Simulation summary

HfTaSi4 in F222 by SevenNet-l3i5 (machine-learned potential) -> atomic volume 15.3 Å³/atom